crystal & case & method & remark & zero-point energy correction to the pre-reaction complex energy (relative to the free gas and the empty glass) [eV] & zero-point energy correction to the transition-state energy relative to the free gas and the empty glass [eV] & ZPE-corrected minus uncorrected reaction energy (relative to the free gas and the empty glass, by-product released to the gas phase) [eV] \\
\hline
amorphous Si36N22C28H54 (SiCN:H, [H] = 39 at.%) & reaction Si-H + HBr → Si-Br + H2 of one molecule with one Si-H bond, at one 1.47 Å bond picked as typical, with the attacked Si bonded to 1 H and 3 N, and the leaving H to 1 Si & r2SCAN+rVV10 & the glass is a bond-switching model & 0.04 & 0.01 & -0.11 \\